HfO₂ [No. 137], interstitial titanium atom (Tiᵢ) by HSE06 (remark: a lower state may be missing; less sure for a partly filled d or f shell; the host's gap may be too narrow; this method missed its lab check) -> transition level above valence band (+1/0) 4.71 eV, transition level below conduction band (+1/0) 1.60 eV